Calculated properties

compound; space group; theory; remark; result
Cd2In6Sn2AsP9; C2; r2SCAN+rVV10; -; energy relative to the most stable decomposition products 6 meV atom⁻¹
orthorhombic NiPt2V; Pmmn; r2SCAN; -; "energy relative to the most stable decomposition products -35 meV atom⁻¹; D(EF) 0.63 per eV per atom"
cubic Ag3P6Sn5; I-43m; r2SCAN; -; energy relative to the most stable decomposition products 19 meV atom⁻¹
orthorhombic Cr7Rb6Te10; Amm2; r2SCAN; with spin-orbit coupling; energy relative to the most stable decomposition products 41 meV atom⁻¹
hexagonal B8Hf3SnTi2; P-6m2; r2SCAN; -; "energy relative to the most stable decomposition products 20 meV atom⁻¹; D(EF) 0.15 per eV per atom"
triclinic Li3Se4; P-1; r2SCAN+rVV10; -; energy relative to the most stable decomposition products 79 meV atom⁻¹
Sr2WO5; P212121; r2SCAN+U; -; energy relative to the most stable decomposition products 10 meV atom⁻¹
hexagonal B4C3W5; P-6m2; r2SCAN; -; "energy relative to the most stable decomposition products 10 meV atom⁻¹; D(EF) 0.11 per eV per atom"
orthorhombic NiO5Pd4; Ama2; r2SCAN+U; -; energy relative to the most stable decomposition products 28 meV atom⁻¹
monoclinic S6Sn4Ti; Cc; r2SCAN+rVV10; -; energy relative to the most stable decomposition products 136 meV atom⁻¹
monoclinic Hf3O12Pb4Ti; Pm; r2SCAN; with spin-orbit coupling; energy relative to the most stable decomposition products 31 meV atom⁻¹
WO3; P21/c; r2SCAN+U; -; energy relative to the most stable decomposition products -55 meV atom⁻¹
Al9Bi2Sb9; R3m; r2SCAN; with spin-orbit coupling; energy relative to the most stable decomposition products 42 meV atom⁻¹
orthorhombic MnPdTe; Pnma; r2SCAN; -; "energy relative to the most stable decomposition products 106 meV atom⁻¹; D(EF) 0.02 per eV per atom"
hexagonal Re3W; P63/mmc; r2SCAN; -; "energy relative to the most stable decomposition products 176 meV atom⁻¹; D(EF) 1.02 per eV per atom"
HgAl2S2; P-6m2; r2SCAN+rVV10; with spin-orbit coupling; energy relative to the most stable decomposition products 84 meV atom⁻¹
orthorhombic PRuW; Pnma; r2SCAN; with spin-orbit coupling; energy relative to the most stable decomposition products 75 meV atom⁻¹
monoclinic Al3O8PbSiTl; Pc; r2SCAN; -; energy relative to the most stable decomposition products 9 meV atom⁻¹
PbCoGeO4; P63; r2SCAN+U; with spin-orbit coupling; energy relative to the most stable decomposition products 32 meV atom⁻¹
PtSe; P42/mmc; r2SCAN+D4; with spin-orbit coupling; energy relative to the most stable decomposition products 43 meV atom⁻¹
monoclinic Ag2Ge2SSb2Se5; Pc; r2SCAN; with spin-orbit coupling; energy relative to the most stable decomposition products 41 meV atom⁻¹
orthorhombic B4BaBe4O21Si4Sr2; Pmn21; r2SCAN; -; energy relative to the most stable decomposition products 37 meV atom⁻¹
orthorhombic O7Pb2Ta2; Cmc21; r2SCAN; with spin-orbit coupling; energy relative to the most stable decomposition products 42 meV atom⁻¹
hexagonal B6ScTi2; P6/mmm; r2SCAN; -; "energy relative to the most stable decomposition products 15 meV atom⁻¹; energy of cohesion 6.63 eV per atom; D(EF) 0.20 per eV per atom"
zinc-blende CoSe; -; r2SCAN; -; energy relative to the most stable decomposition products -7 meV atom⁻¹
orthorhombic Be2F8Li3Na; Pmma; r2SCAN; -; energy relative to the most stable decomposition products 29 meV atom⁻¹
tetragonal SSe; P4/nmm; r2SCAN+rVV10; -; "energy relative to the most stable decomposition products 210 meV atom⁻¹; D(EF) 0.33 per eV per atom"
monoclinic In8N14Sn3Zn3; P21; r2SCAN+rVV10; -; energy relative to the most stable decomposition products 7 meV atom⁻¹
trigonal Po2Te3; P3m1; r2SCAN+rVV10; with spin-orbit coupling; energy relative to the most stable decomposition products 58 meV atom⁻¹
Sn2Bi; R-3m; r2SCAN; with spin-orbit coupling; energy relative to the most stable decomposition products 55 meV atom⁻¹
CoBe4; I4/m; r2SCAN; -; "energy relative to the most stable decomposition products 27 meV atom⁻¹; D(EF) 0.23 per eV per atom"
monoclinic ordered ZnSb1.5As0.5; P21/c; r2SCAN; -; energy relative to the most stable decomposition products 29 meV atom⁻¹